DFT results

Zr substituting for Ti at the 180° domain wall on (100) in tetragonal PbTiO3 (with a and b clamped to SrTiO3, charge 0, defect at (0.5, 0.5, 0.5) of the non-polar parent's cell, one defect per 65 Å² of wall) was studied in r2SCAN on r2SCAN+rVV10 geometries (remark: not checked against measurements), where its Eb to the domain wall (positive if attractive) equals 0.078 eV and its magnitude of the energy change of the defect from one domain to the other equals 0.001 eV.
Cu on Ta's site in amorphous Ru50Ta50 (mean over sites) was studied in PBEsol on r2SCAN geometries (remark: not checked against measurements; a learned potential made the glass; only 2 sites gave a value), where its site-substitution energy against elemental bulk Cu and Ta equals 0.97 eV.
the gas-phase dissociative ionization e⁻ + Hacac → CH3C(CH)OH⁺ (rearranged) + CH3CO + 2 e⁻ (parent molecule: acetylacetone (enol)) was studied in CCSD(T)//ωB97X-D3(BJ), where its thermochemical threshold at 0 K equals 11.85 eV.
A free-standing 0.87 nm diameter [0001] nanowire of TaN (space group P-6m2) (16 atoms per repeat, as Ta8N8) was studied in RPBE on rescaled r2SCAN geometries, where its maximum atomic magnetic moment equals 0.38 μB, its lowest site magnetic moment (largest moment taken as positive) equals -0.30 μB and its Σμ_i over all atoms in the 16-atom cell equals 0.25 μB.
An O atom (bonded to 1 In and 2 Ga; to 2 In and 1 Ga without the defect; 2.38 Å from the defect) at an O vacancy (charge +2; the missing O was bonded to 1 In and 2 Ga; nearest metals Ga at 1.6 Å, Ga at 2.1 Å, In at 2.3 Å, In at 3.3 Å and Zn at 3.6 Å) in amorphous InGaZnO4 (cooled at 270 K/ps) was studied in DFT (r2SCAN) (remark: not checked against measurements; a learned potential made the glass; includes a lasting rearrangement of the glass; without the cell's charged background, about 0.2 eV higher per unit of positive charge; with the core hole its sign may differ), where its O 1s binding energy shift without final-state effects, relative to the O average in the defect-free film equals 0.87 eV and its O 1s BE shift (initial state only, same atom, defective minus pristine) equals 0.81 eV.
Within PBEsol ΔSCF on r2SCAN geometries, the As_Si–In_Si center in c-silicon (charge 0, atom: Si with 3 Si at 2.34 to 2.37 Å and 1 As at 2.39 Å, 2.4 Å from the defect) (remark: such values missed their lab check; one k-point can split like atoms by about 0.3 eV; the frozen core may make Si's shifts 10 to 20% too large) is found to have a Si 2p BE shift vs. pristine crystal of 0.40 eV.
Within PBEsol on r2SCAN geometries, Li on Ta's site in amorphous Ta50Si20N30 (mean over sites) (remark: not checked against measurements; a learned potential made the glass; sites were chosen for an easy hop of the host's atom) is found to have an Eb(solute–V_Ta), neighbouring pair, positive for attraction of 0.16 eV.
an N vacancy with added F near the interface of SiO2 on the polar faces of GaN (1.3 Å into the GaN from interface 1, the Ga face, (0001), of GaN against SiO2) was studied in hybrid DFT (HSE06) (remark: one site in one model; the defect moves or rebonds away from this site; includes a wider rearrangement of the stack; its rebonding leaves an atom further out short of a bond; its depth differs with its charge; not checked against measurements), where its Eb(F) at constant q = +2 (vs. free F atom, Eb > 0 means bound) equals 4.49 eV, its F BE w.r.t. isolated atom (Fermi level at GaN VB maximum, positive = bound) equals 2.44 eV and its energy cost of removing the bound F as a free atom with EF at mid-gap of GaN equals 4.05 eV.
Within transition-state theory on rev-vdW-DF2//r2SCAN+rVV10, the reaction H2O(g) → OH* + H* (dissociative adsorption; OH goes to the Ga rest atom and H to the Ga adatom) at an adatom and the nearest rest atom (bare Ga and bare Ga) on clean (2×2)-reconstructed GaN(0001) with gallium adatoms (1.05 nm² cell) (remark: r2SCAN+rVV10 missed its lab check on barriers) is found to have a log10 of the reaction rate per free site in s⁻¹ from the gas at 1 Torr and 900 °C of 4.8, a log10 of the reaction rate per free site in s⁻¹ from the gas at 1 Torr and 1100 °C of 4.5, a base-10 logarithm of the rate constant (s⁻¹) at 700 °C, with the adsorbed state as the initial state of 10.4, a base-10 logarithm of the rate constant (s⁻¹) at 900 °C, with the adsorbed state as the initial state of 10.8 and a base-10 logarithm of the rate constant (s⁻¹) at 1100 °C, with the adsorbed state as the initial state of 11.1.
The reaction MoOF5* + H2 → MoHF5(OH)* on amorphous Al2O3 with 7.2 OH per nm², carrying the product of MoF6 → MoF5* + F* (with one of the surface's O pulled off it and onto the Mo in the product's settled form, so that the unit has no bond to the surface) (1.11 nm² cell, gas at 10 Pa) was studied in transition-state theory on optB88-vdW//r2SCAN+rVV10 (remark: not checked against measurements; one patch of a glass that a learned potential made; the precursor's own reaction is doubtful; the product can fall back, so it assumes a further step that takes 1 s; the slab has a lower form; with estimated vibrations), where its lg(r_net / s⁻¹) per site, competing pathways excluded, T = 150 °C equals -28.1, its lg(r_net / s⁻¹) per site, competing pathways excluded, T = 250 °C equals -24.9, its lg(r_net / s⁻¹) per site, competing pathways excluded, T = 350 °C equals -22.8 and its lg(r_net / s⁻¹) per site, competing pathways excluded, T = 450 °C equals -21.3.
Ge(100)-(2×1) with one SH and one H on each dimer (SH all on the same side of the row) and adsorbed AlCl3 (coverage 0.78 per nm², intact) was studied in r2SCAN+rVV10, where its net Bader charge of the adsorbate equals -0.02 e and its shift in the local vacuum level above the surface upon adsorption equals 0.83 eV.
Within PBE0-D3(BJ)//ωB97X-D3(BJ), gaseous CClBrI (name: bromochloroiodomethyl radical) is found to have a first adiabatic ionization energy of 7.76 eV.
an intermediate in the gas-phase ligand metathesis RhCl(CO)2 + BH3 → RhH(CO)2 + BH2Cl (singlet, with both the old and the new bonds) was studied in r2SCAN-D4//ωB97X-D3(BJ) (remark: not checked against measurements), where its 298 K enthalpy referenced to the isolated reactants equals -178.8 kJ/mol.
Within HSE06 on HSE06+D3(BJ) geometries, an O atom (bonded to 2 Hf at 1.97 to 1.98 Å with an angle of 133°; 2.2 Å into the amorphous HfO2 from the interface) in a stack of non-crystalline HfO2 on top of a single MoS2 monolayer (remark: one small model of the interface) is found to have an IAO partial charge on O in the ground state of -0.75 e.
the formation of [La(NH3)(H2O)7]³⁺ from [La(H2O)9]³⁺ and NH3 in aqueous solution with release of 2 H2O was studied in r2SCAN-D4/SMD//B3LYP-D4 with 12 explicit outer waters (remark: the same calculation in ωB97M-V/SMD missed its lab check; the method's mean absolute error on like measurements is 1.9 log units), where its log₁₀ K_bind (25 °C) equals 0.3.
Within rev-vdW-DF2, loss of hydrogen to the surface, cyclo[CH2CH2CH2CH2CHCH]* → cyclo[CH2CH2CH2CHCHCH]* + H*, on Ru/Si-terminated CsCl-type RuSi(110) (remark: not checked against measurements) is found to have a ΔE of reaction with adsorbates at infinite separation of 0.30 eV.